Calculated properties

crystal	case	theory	remark	result
wurtzite GaN doped with 33.3% In on the cation sites	(0001) thin film, +1% epitaxial strain, one Ga₃₂In₁₆N₄₈ SQS supercell, lowest unconstrained path found for ferroelectric switching of 48 f.u.	r²SCAN+rVV10	not checked against measurements	switching barrier Eb 104.6 meV per formula unit
W(110) (clean surface)	(cyclopentadienyl)tris(dimethylamido)hafnium adsorbed on a full inhibitor layer of trichloro(propyl)silane (bound by Si(nPr)Cl3 → SiC3H7* + 3 Cl*; 1.3 per nm²), less one molecule per cell,, slab cell with a surface area of 1.48 nm²	r²SCAN+rVV10	the inhibitors move aside, over an unknown barrier	shortest distance from the molecule's N to the surface's W 2.28 Å; shortest distance from the molecule's Hf to the surface's W 3.03 Å; Δz of the precursor's Hf from the undisturbed layer's top heavy atom, positive above it -1.4 Å; net Bader charge on the adsorbed molecule -0.38 e
MnCl2(10-14)	reaction Mn(hfac)2* → Mn vacancy + Mn(hfac)2(g) at a top Mn atom (originally bonded to 5 Cl), 1.58 nm² cell	r²SCAN+rVV10	not checked against measurements	desorption energy of the volatile etch product 2.15 eV
CH₂CHCH₂NC* dissociation to CH₂CHCHNC* + H* on Ni-terminated δ-Ni₂Si(100) (cell axes ordered b < a < c)	-	harmonic transition-state theory on RPBE//rev-vdW-DF2	-	log₁₀ of the forward rate constant kf (s⁻¹) at 200 °C 3.2; log₁₀ of the forward rate constant kf (s⁻¹) at 300 °C 4.9; log₁₀ of the forward rate constant kf (s⁻¹) at 400 °C 6.1; log10 of the backward rate constant in site⁻¹ s⁻¹ at 300 °C and unit coverages 7.6
free pair of neutral helium and scandium atoms	lowest-energy electronic solution found, head-on encounter, energy as ECM	scalar-relativistic PBE0	not checked against measurements	distance of closest approach at 1000 eV 0.2063 Å; distance of closest approach at 3000 eV 0.1055 Å
clean Si(111)-2×2 with adatoms	reaction SiH3Cl(g) → SiH3* + Cl* (dissociative adsorption; SiH3 goes to the Si rest atom and Cl to the Si adatom) at an adatom and the nearest rest atom (bare Si and bare Si), lateral cell size 1.54 nm²	r²SCAN+rVV10	not checked against measurements	ΔE_ads of the pre-reaction complex (negative when bound) -0.36 eV; reaction energy relative to the separated reactants -2.12 eV
a single Ag adatom on Al(111)	-	RPBE	the same calculation in r2SCAN+rVV10 missed its lab check on barriers	lowest hopping diffusion barrier 0.075 eV
gaseous NiCl2(NH2Me)	-	r²SCAN-D4//PBE0-D3(BJ)	-	ΔE(BS singlet − triplet) 39.4 kJ/mol